Calculated properties

At the PBE0-D3(BJ) level, the gas-phase reaction AsH2I → AsH + HI (remark: not checked against measurements) shows a ΔrH(298 K) of 203.9 kJ mol⁻¹ and an entropy change of the reaction at 298 K and 1 bar of 126 J/(mol K).
According to ωB97M(2)//PBE0-D3(BJ), the gas-phase reaction InEt2(hmds) + H2O → InEt2(OH) + SiMe3(NHSiMe3) (hmds: bis(trimethylsilyl)amido) (remark: not checked against measurements) has a ΔrH(298 K) of 0.5 kJ mol⁻¹.